Within rev-vdW-DF2, a single Al dopant replacing a host atom 4.4 Å under the Ru(10-11) surface (remark: this method missed its lab check on pure metals) is found to have a substitution energy (Al taken from solid Al, Ru returned to solid Ru) of -0.62 eV. Within r²SCAN+rVV10//rev-vdW-DF2, the reaction MoH2(EtCp)2* → MoH2(EtCp)* + (EtCp)* on Mo(110) (remark: the same calculation in rev-vdW-DF2 missed its lab check; it probably has a faster way to split) is found to have an activation barrier from the adsorbed reactant of 0.38 eV and an energy of the transition state relative to the gas-phase reactant of -4.84 eV. An O atom (bonded to 1 In, 1 Ga and 1 Zn; to 1 In, 1 Ga and 2 Zn without the defect; 2.56 Å from the defect) at an O vacancy (charge 0; the missing O was bonded to 1 In, 1 Ga and 1 Zn; nearest metals In at 1.6 Å, Ga at 1.7 Å, Zn at 1.8 Å, In at 3.7 Å and Zn at 4.0 Å) in amorphous InGaZnO4 of low density (4.75 g/cm³) was studied in r2SCAN meta-GGA (remark: not checked against measurements; a learned potential made the glass; with the core hole its sign may differ), where its initial-state O 1s binding-energy shift (relative to its element's mean in the defect-free film) equals -0.44 eV and its initial-state O 1s binding-energy shift (relative to the same atom without the defect) equals -0.12 eV. dissociative electron ionisation of an isolated CClI molecule giving neutral CCl, I⁺ and 2 outgoing electrons was studied in B2GP-PLYP-D3(BJ)//ωB97X-D3(BJ) (remark: this method's mean absolute error is over its lab check's limit), where its thermochemical threshold energy at 0 K equals 12.15 eV. Interstitial Co in monoclinic HfO2 (P21/c) was studied in DD-RSH-CAM (remark: a lower state may be missing; this method missed its lab check on levels), where its emission width at 300 K (hole capture at charge +1) equals 0.65 eV. pseudomorphic Ag on Pd(100) was studied in rev-vdW-DF2 (remark: the same calculation in r2SCAN+rVV10 missed its lab check on wetting; the program warned about an electronic state), where its energy per atom to add monolayer 1 from the unstrained bulk metal (negative if it wets) equals -0.42 eV, its energy per atom to add monolayer 2 from the unstrained bulk metal equals 0.00 eV, its change in surface energy from the first monolayer, against the bulk metal equals -0.87 J/m², its binding energy per atom of the first monolayer against free atoms (positive if bound) equals 3.18 eV and its energy per atom to bury the first monolayer under the substrate's top layer equals 0.33 eV. The (310) surface plane of monoclinic AlCu (C2/m) (outer planes as cut: Al/Al/Al/Cu at depths of 0.0/0.1/0.2/0.5 Å, axes: 12.1 × 4.1 × 6.9 Å) was studied in rev-vdW-DF2 (remark: not checked against measurements), where its work function equals 4.6 eV. Within r²SCAN+rVV10, o-ZrO2 (Pca2₁, polar) ((111) film at +1% in-plane biaxial strain, single-domain switching via the tetragonal structure) (remark: this method missed its lab check; real films switch at far lower fields) is found to have an intrinsic coercive field from the path's steepest slope (forward) of 10.3 MV/cm and an intrinsic coercive field from the path's steepest slope (backward) of 10.4 MV/cm. Within binary-encounter-Bethe (BEB) theory on Hartree-Fock orbitals with an ωB97M-V threshold, gaseous BeCl (name: beryllium monochloride) (remark: not checked against measurements) is found to have a peak total electron-impact ionization cross section of 5.35 Å² and an electron energy at the peak of the ionization cross section of 61 eV. Within rev-vdW-DF2//r²SCAN+rVV10, pyridine adsorbed on α-cristobalite SiO2(101) with 2.4 OSiMe3 and 2.4 OH per nm² (coverage 0.61 per nm², intact) (remark: not checked against measurements; one of several forms of this termination) is found to have an adsorption energy (negative if bound) of -0.76 eV. Within r2SCAN meta-GGA, an In atom (bonded to 5 O; 3.88 Å from the defect) at interstitial H (charge -1; as a hydroxyl; nearest metals Zn at 2.4 Å, In at 2.6 Å, In at 2.7 Å, In at 2.7 Å and In at 2.8 Å) in amorphous phase of In-Ga-Zn-O with 5:1:3 cation stoichiometry (remark: not checked against measurements; a learned potential made the glass; it may ionize in a larger cell; metals trap two of the electrons, and in HSE06 such forms are almost never as stable as charge +1; without the cell's charged background, about 0.2 eV higher per unit of positive charge; with the core hole its sign may differ) is found to have an initial-state In 1s binding-energy shift (relative to its element's mean in the defect-free film) of 0.30 eV and an initial-state In 1s binding-energy shift (relative to the same atom without the defect) of 0.14 eV. the elementary step Zn(C2H5)* → Zn* + C2H5* on the (0001) surface of cobalt was studied in optB88-vdW//rev-vdW-DF2 (remark: this method puts whole depositions too far uphill), where its reaction energy (each species adsorbed separately) equals 0.07 eV.